DFT results

crystal & symmetry & system & method & remark & specific surface energy [J/m²] \\
\hline
(100) Ba2CoB2O6 surface & C2/m & 12.5 Å slab & PBEsol+U & not the ground state; doubtful: it includes the strain energy of another functional's geometry & 0.82 \\
(10-10) RhCu5 surface & R32 & 6.4 Å slab & MACE-MPA-0 (machine-learned potential) & - & 1.61 \\
(100) Sc2Co2Zn surface & Immm & 5.9 Å slab & r2SCAN+rVV10 & - & 2.07 \\
(010) La6Te3SeS2 surface & C2/m & 6.4 Å slab & vdW-DF & doubtful: it includes the strain energy of another functional's geometry & 0.89 \\
(110) Zr5Fe4Co surface & P4/mmm & 8.8 Å slab & r²SCAN & - & 1.88 \\
(11-20) CoAu2AgIn surface & P3m1 & 6.5 Å slab & HSE06 & doubtful: it includes the strain energy of another functional's geometry & 0.80 \\
La4Zn2O & I4/mmm & (001) surface, 14.6 Å film & GAM & doubtful: it includes the strain energy of another functional's geometry & 0.41 \\
(110) Rh4Co5 surface & I4/mmm & 10.8 Å slab & r²SCAN & doubtful: it includes the strain energy of another functional's geometry & 2.05 \\
(010) Ca3Pt4Ga2 surface & C2/m & 8.5 Å slab & r²SCAN & - & 1.15 \\
(10-11) Y2Pd4Sn surface & R-3m & 11.6 Å slab & WC & doubtful: it includes the strain energy of another functional's geometry & 1.44 \\
Y6Al2C & Fm-3m & (111) surface, 16.6 Å film & HSE06 & doubtful: it includes the strain energy of another functional's geometry & 1.04 \\
SrMgAuAg & R3m & (11-20) surface, 9.4 Å film & HSE06 & doubtful: it includes the strain energy of another functional's geometry & 0.71 \\
(110) Y5PdAl4 surface & P4/mmm & 5.0 Å slab & PBEsol & - & 1.19 \\
(010) Cu2O3 surface & Fdd2 & 11.9 Å slab & r²SCAN & - & 1.38 \\
(0001) Fe3Ni surface & R-3m & 4.8 Å slab & HISS & doubtful: it includes the strain energy of another functional's geometry & 2.05 \\
(100) Mg3ZnO4 surface & Imm2 & 5.2 Å slab & HSE06 & - & 1.21 \\
PtPdZn4 & C2/m & (100) surface, 12.2 Å film & PBEsol & - & 1.11 \\
(100) MgNb2Ir2 surface & P4/mbm & 3.8 Å slab & HSE06 & doubtful: it includes the strain energy of another functional's geometry & 2.44 \\
VS & Pnma & (010) surface, 6.3 Å film & PBEsol & - & 1.23 \\
Co4Pt & I4/m & (110) surface, 12.0 Å film & MEAM (force field) & - & 2.11 \\
(100) KHSe3 surface & P-1 & 6.3 Å slab & HSE06 & doubtful: it includes the strain energy of another functional's geometry & 0.10 \\
Ba2AgCu & P21/m & (010) surface, 4.6 Å film & PET-OMAD-S (machine-learned potential) & - & 0.41 \\
(11-20) RbScTe2 surface & P63/mmc & 4.3 Å slab & HSE06 & - & 0.21 \\
(110) Ti3W2Zn surface & P4/mmm & 6.7 Å slab & HSEsol & doubtful: it includes the strain energy of another functional's geometry & 2.63 \\
(110) L10 PdCd surface & - & 4.2 Å slab & PET-OMat-S (machine-learned potential) & - & 0.90 \\
(100) SrZn2Ge2 surface & P4/nmm & 4.3 Å slab & LDA & doubtful: it includes the strain energy of another functional's geometry & 0.93 \\
(101) Ti5NiGa4 surface & P4/mmm & 11.0 Å slab & r2SCAN+rVV10 & doubtful & 2.30 \\
(101) scheelite-type YVO4 surface & I41/a & 13.7 Å slab & HSE06 & - & 0.94 \\
(110) MgNbCo2 surface & P4/mmm & 4.3 Å slab & SevenNet-l3i5 (machine-learned potential) & - & 1.38 \\
(10-10) Sc6AgTe2 surface & P-62m & 13.5 Å slab & PET-OMat-S (machine-learned potential) & - & 0.79 \\
Y2Cr2C3 & C2/m & (010) surface, 5.0 Å film & rMS-RPBEl & doubtful: it includes the strain energy of another functional's geometry & 1.95 \\
(010) Y6C2N surface & C2/m & 5.3 Å slab & HSE06 & doubtful: it includes the strain energy of another functional's geometry & 1.48 \\